LiYZrON₂ [Imm2] by HSE06 -> theoretical bandgap energy 2.69 eV